Simulation summary

At the PBEsol level, hcp Ag shows a density of states within about 0.2 eV of the Fermi level of 0.281 states/eV per atom and a mean Fermi velocity of 13.36 10⁵ m/s.

At the LDA level, Ca2AlTaO6 (R-3) (remark: doubtful: it includes the strain energy of another functional's geometry) shows an energy of formation of -3.45 eV/atom.

At the r2SCAN+D4 level, MgZn4SeTe4 (R3m) (remark: doubtful) shows a mean electronic relative permittivity of 7.001 and a long-wavelength refractive index (mean over directions) of 2.646.

According to LDA, rhombohedral CuPdBa₂ (R3m) (remark: doubtful: it includes the strain energy of another functional's geometry) has an energy of formation of -0.25 eV/atom.

According to PBEsol, ZnGa2SnN4 (I-4) (remark: without LO-TO splitting) has a top optical phonon of 651 cm-1.

At the PBEsol level, rhombohedral AlGaN₂ (R-3m) (uniaxial strain ε = +2.4% along [11-20]) (remark: doubtful: two programs disagree under PBEsol) shows a lattice thermal conductivity across the c axis at 300 K of 14.10 W/(m K).

At the HSE06+D3 level, Ca2In2S5 (P-3m1) (+0.8% biaxial strain in the (0001) plane) shows a strain normal to the (0001) plane of -0.634 %.

At the MACE-MPA-0 (machine-learned potential) level, orthorhombic Ti₂SnO (Cmmm) (remark: without LO-TO splitting) shows a top optical phonon of 456 cm-1.

At the HSE12s level, MoRu3Al2 (P4/mmm) shows a theoretical band gap of 0.00 eV.

At the WC level, orthorhombic RbCsH₂Po₂ (Amm2) shows a density of states within about 0.4 eV of the Fermi level of 0.477 states/eV per atom.

At the r2SCAN level, orthorhombic AuNa (Cmcm) shows a theoretical band gap of 0.00 eV.

According to PBEsol, orthorhombic Zn₄AgIr₂ (Cmmm) has a volume of 15.1 Å³/atom.

At the r2SCAN level, trigonal NbTi₂Zr₃N₆ (P3m1) shows a volume of 11.0 Å³/atom.

At the r2SCAN level, monoclinic In₃Hg₂CdSb₃O₃ (Cm) shows a lowest optical phonon at the zone centre (negative if imaginary) of 27.37 cm⁻¹.

According to MS1, trigonal Mg₅CaSb₄ (P-3m1) has an energy of formation of -0.55 eV/atom.

According to r2SCAN, In2SeS (R3m) (on the lattice of Y2SeS) (remark: without LO-TO splitting) has a top optical phonon of 207 cm-1.